DFT results

[HSEsol] MgZn3Te4 (space group I-42m): E_form = -0.7 eV/atom
[r2SCAN meta-GGA] Ta2Cr3Si (space group #194): E_form = -0.3 eV/atom
[r2SCAN meta-GGA] Y2SnSe (space group #166): E_form = -1.4 eV/atom
[r2SCAN meta-GGA] Hf4GaN2 (space group Cmcm): E_form = -1.3 eV/atom